{"formula": "V3Zn2N", "sg": "P4_132", "xc": "r2SCAN", "crystallographic density D_x [g/cm^3]": 7.13, "energy above the lowest-energy combination of other phases [meV/atom]": -40, "cohesive energy [eV atom⁻¹]": 4.27, "Fermi-level density of states [per eV per atom]": 0.27}